DFT results

| Crystal | Space group | Functional | Formation energy [eV per atom] |
|---|---|---|---|
| LiFe4Se4 | Cmm2 | r²SCAN | -0.46 |
| B2S2O9 | C2 | PBE | -1.59 |
| Ti2RuCuP2 | P-4m2 | r²SCAN+rVV10 | -0.87 |
| Zr3Co3Ga2Si | Amm2 | PBE | -0.63 |